Calculations on O on C's site in 4H-SiC [P63mc] (4H polytype, hexagonal (h) C site, neutral, O relaxed off the site, 1e20 defects/cm³, averaged over directions) with HSE06 (partly with r²SCAN force constants) + T-matrix and Boltzmann transport (remark: the same calculation in r2SCAN missed its lab check; from a small supercell, whose images affect the defect strongly) yield a lattice thermal conductivity κL at 300 K in the mass-only approximation for defect scattering of 467 W m-1 K-1 and a lattice thermal conductivity at 300 K with defect scattering from force-constant changes only of 165 W m-1 K-1.
With r²SCAN + T-matrix and Boltzmann transport, we obtain for Br_N in 2H-AlN (defects of charge +2 at 1×10²⁰ cm⁻³, no scattering by free electrons or holes, mean over crystal directions) (remark: this method missed its lab check on dopants that give free carriers; the defect's scattering is probably a little low) a phonon thermal conductivity at 300 K with mean free paths limited to 20 nm by boundary scattering of 26.0 W m-1 K-1, a phonon thermal conductivity at 300 K with mean free paths limited to 100 nm by boundary scattering of 49.0 W m-1 K-1 and a phonon thermal conductivity at 300 K with mean free paths limited to 1000 nm by boundary scattering of 75.9 W m-1 K-1.
With HSE06 (partly with r²SCAN force constants) + T-matrix and Boltzmann transport, we obtain for Cr on Al's site in alpha-Al2O3 [R-3c] (neutral, 3 unpaired electrons, 1e20 defects/cm³, averaged over directions) (remark: the same calculation in r2SCAN missed its lab check; leaves out scattering by the defect's spin or reorientation) a phonon thermal conductivity at 300 K with mean free paths limited to 20 nm by boundary scattering of 12.3 W m-1 K-1, a phonon thermal conductivity at 300 K with mean free paths limited to 100 nm by boundary scattering of 20.5 W m-1 K-1 and a phonon thermal conductivity at 300 K with mean free paths limited to 1000 nm by boundary scattering of 30.0 W m-1 K-1.
With HSE06 (partly with r²SCAN force constants) + T-matrix and Boltzmann transport, we obtain for the O vacancy in corundum-type Ga2O3 (direction-averaged value for charge-neutral defects) (remark: the same calculation in r2SCAN missed its lab check; may not be converged in the phonon mesh; the change in the bonds probably reaches beyond the atoms calculated; a lower structure may have been missed; this charge state may not be the stable one) a kL (300 K, defect conc. 1e17 cm⁻³) of 14.7 W m-1 K-1, a lattice thermal conductivity at 300 K for a defect concentration of 1 × 10¹⁸ cm⁻³ of 14.7 W m-1 K-1, a lattice thermal conductivity κl (300 K, 1e19 defects/cm³) of 14.4 W m-1 K-1, a κph (T = 300 K, N_def = 1 × 10²⁰ cm⁻³) of 12.8 W m-1 K-1 and a κL at 300 K with 1 × 10²¹ defects/cm³ of 7.89 W m-1 K-1.
With HSE06 (partly with r²SCAN force constants) + T-matrix and Boltzmann transport, we obtain for As_In in bixbyite In2O3 (In site with S6 symmetry, charge state +2, free-carrier scattering neglected) (remark: the same calculation in r2SCAN missed its lab check on dopants that give free carriers; the defect's scattering is probably a little low) a kL (300 K, defect conc. 1e17 cm⁻³) of 12.8 W m-1 K-1, a lattice thermal conductivity at 300 K for a defect concentration of 1 × 10¹⁸ cm⁻³ of 12.7 W m-1 K-1, a lattice thermal conductivity κl (300 K, 1e19 defects/cm³) of 12.6 W m-1 K-1, a κph (T = 300 K, N_def = 1 × 10²⁰ cm⁻³) of 11.8 W m-1 K-1 and a κL at 300 K with 1 × 10²¹ defects/cm³ of 8.58 W m-1 K-1.
Calculations on Pt_C in cubic diamond (C) (-1 charge state with 3 unpaired e⁻, excluding scattering by free carriers) with r²SCAN + T-matrix and Boltzmann transport (remark: this method missed its lab check on dopants that give free carriers; leaves out scattering by the defect's spin or reorientation; rough, as it's largely extrapolated to long waves) yield a κL at 300 K with 1 × 10²¹ defects/cm³ of 83.9 W m-1 K-1.
Calculations on a boron-on-zinc substitution in rhombohedral ZnInGaO4 [R3m] (ordered cell, q = +1, no phonon-electron scattering, n_def = 1e20 cm⁻³, isotropic average) with HSE06 (partly with r²SCAN force constants) + T-matrix and Boltzmann transport (remark: the same calculation in r2SCAN missed its lab check on dopants that give free carriers; the real, disordered material conducts heat much less well) yield a lattice thermal conductivity κL at 300 K in the mass-only approximation for defect scattering of 23.9 W m-1 K-1.